formula	symmetry	case	functional	result
Mo2Te3Se	Pm	-	r2SCAN+rVV10	G 22 GPa; Young's modulus of elasticity 55 GPa
C$_{31}$P$_2$S$_{15}$F$_{96}$	No. 6	-	r2SCAN+rVV10	volume per atom 13.0 A^3/atom
TiHf$_2$N(0001) surface	No. 194	slab: large	DFT-r2SCAN	ΔE_Cl* (r2SCAN) -3.15 eV; OH adsorption energy (r2SCAN) -2.93 eV; difference in adsorption energy (Cl minus OH) at the r2SCAN level -0.22 eV
KSiTe2	P42/n	-	r2SCAN+rVV10	net spin moment 0.00 μ_B/atom
pyrite-type CdSe$_2$	-	-	QSGW with the vertex	QP energy gap at the vertex-corrected QSGW level 1.75 eV; smallest direct gap in vertex-corrected quasiparticle self-consistent GW 1.97 eV
BBO	No. 60	-	DFT-HSE06	computed direct band gap 6.59 eV
Bi$_2$Sb$_2$Te$_3$	No. 166	-	r2SCAN+D4	weighted surface energy of the Wulff shape 0.29 J/m2; dominant facet family's share of the equilibrium crystal shape (ECS) area 48 %; degree of flatness of the equilibrium particle shape 2.44; elongation of the equilibrium crystal habit 1; formation energy of a 5 nm nanoparticle -0.082 eV atom⁻¹
V$_2$Be$_2$O$_7$	No. 2	-	DFT-HSE06	computed direct band gap 3.39 eV
AlLi$_5$SiSe$_2$	No. 164	-	DFT-r2SCAN	K$_0$ 43 GPa
Re$_2$Mo$_3$Ba$_3$Cs$_2$O$_{20}$	No. 82	-	DFT-r2SCAN	K$_0$ 35 GPa
NbTi$_3$C$_4$(100) surface	No. 139	-	DFT-r2SCAN	ΔE_H* (r2SCAN) -0.32 eV
α-Ta5Si3	I4/mcm	-	DFT-r2SCAN	mean E$_{vac}$ for a set of vacancies 1.76 eV